DFT results

Task: estimate the vdW-DF2 result for TiNbRu3Ga (Amm2) (-3% uniaxial strain along [001]).
Answer: atomic volume 15.7 Å³ per atom